Computed values

[SOGGA] ferroelectric LiTaO3 (R3c), +1.12% shear strain between [0001] and [11-20] (remark: doubtful): harmonic mean of the directional hole effective masses = 2.318 mₑ
[HSE06] Ti3NbC2N2 (R3m), -4.5% uniaxial strain along [11-20], other dimensions held: theoretical bandgap = 0.00 eV
[HSE06] tetragonal ZnNa2GeTe4 (I-4, No. 82), in the Na2ZnSnTe4 lattice: theoretical bandgap = 1.98 eV
[MS-PBEl] Ba2IrPtO6 (P-3m1): near-Fermi-level density of states (DOS, window half-width ≈ 0.2 eV) = 0.873 states/eV per atom
[PBEsol] hexagonal SnAuSc (P-6m2, No. 187): bulk modulus B_0 = 103 GPa
[SCAN] orthorhombic Zr2LaKO6 (Amm2, No. 38): effective mass of electrons = 0.72 mₑ
[r²SCAN-L] rhombohedral Au3TeO3F3 (R3, No. 146): formation energy per atom = -0.66 eV atom⁻¹
[PBEsol] monoclinic TiCdBaSe4 (P21/m, No. 11), in the BaSrTiSe4 lattice (remark: doubtful: a control may not isolate what it is meant to, or may not be quite as described): theoretical smallest valence-to-conduction band gap at the same k-point = 1.181 eV
[PET-OMat-S (machine-learned potential)] triclinic Sn2AgScSe4 (P-1, No. 2), P2/m ordered phase: V/N = 24.9 A^3/atom
[SOGGA] orthorhombic RhZr (Cmmm, No. 65): formation energy per atom = -0.73 eV atom⁻¹
[r²SCAN+rVV10] HfTaNbWSi2 (Amm2): theoretical bandgap = 0.00 eV
[PBEsol] FePd2Ni5 (I4/mmm): near-Fermi-level density of states (DOS, window half-width ≈ 0.2 eV) = 0.932 states/eV per atom, spin polarisation near the Fermi level = -57.30 %, maximum local spin moment = 2.822 Bohr magnetons, magnetocrystalline anisotropy K per atom (K > 0 for an easy axis) = -0.040 meV per atom, magneto-crystalline anisotropy energy (MAE) per volume (positive values favour an easy axis) = -0.550 MJ/m³, μ_orb of the most magnetic element = 0.050 Bohr magnetons